According to HSE06, Al$_2$MoO$_6$ (#136) (temperature: 600) has a BTE-calculated κ$_{latt}$ in the direction of easiest heat flow at 600 K (DFT-HSE06) of 5.06 W/(m K), an isotropic average of κ$_l$ at 600 K in the absence of isotopic disorder (HSE06 Boltzmann transport calculation) of 4.89 W/(m K), a four-phonon scattering fraction for heat-carrying phonons at 600 K (BTE, HSE06) of 13.2 %, a phonon mean free path at 50% cumulative lattice thermal conductivity at 600 K (BTE, HSE06) of 8.2 nm, a lattice thermal conductivity κ$_a$ at 600 K (Boltzmann transport, HSE06 hybrid functional) of 5.06 W/(m K) and a κ$_L$ along b at 600 K (BTE, HSE06) of 5.06 W/(m K).
At the HSE06 level, GaSiO$_3$ (#162) (temperature: 600) shows a BTE-calculated κ$_{latt}$ in the direction of easiest heat flow at 600 K (DFT-HSE06) of 19.97 W/(m K), an isotropic average of κ$_l$ at 600 K in the absence of isotopic disorder (HSE06 Boltzmann transport calculation) of 17.57 W/(m K), a four-phonon scattering fraction for heat-carrying phonons at 600 K (BTE, HSE06) of 4.4 %, a phonon mean free path at 50% cumulative lattice thermal conductivity at 600 K (BTE, HSE06) of 103.9 nm, a lattice thermal conductivity κ$_a$ at 600 K (Boltzmann transport, HSE06 hybrid functional) of 19.97 W/(m K) and a κ$_L$ along b at 600 K (BTE, HSE06) of 19.97 W/(m K).